Compound & Symmetry & Functional & ΔH$_{f}$ [eV per atom] \\
\hline
aluminate sodalite Ca$_{4}$Al$_{6}$WO$_{16}$ & I$\bar{4}$3m & r²SCAN & -3.17 \\
V$_{2}$NiRh$_{9}$ & P4/mmm & r²SCAN & -0.27 \\
La$_{4}$CoBi$_{2}$ & I4/mmm & r2SCAN+rVV10 & -0.78 \\
lithium hexafluoroiridate(IV) (Li$_{2}$IrF$_{6}$) & P4$_{2}$/mnm & r²SCAN & -2.40 \\
K$_{2}$NpSbSe$_{4}$ & P2/m & r2SCAN+rVV10 & -1.30 \\
La$_{6}$IrBr$_{11}$ & C2/m & r2SCAN+rVV10 & -2.05 \\
Na$_{4}$H$_{3}$Cl & R$\bar{3}$m & r²SCAN & -0.71 \\
LiPdRhO$_{4}$ & Imma & r²SCAN & -1.10 \\
NiPdIO$_{6}$ & P4$_{2}$nm & r²SCAN & -0.51 \\
K$_{3}$Ce$_{2}$VS$_{6}$ & C2/m & r2SCAN+rVV10 & -1.83 \\
SrHf2F11 & Ibam & r²SCAN & -3.76 \\
La2Rh2Cu & Immm & r²SCAN & -0.61 \\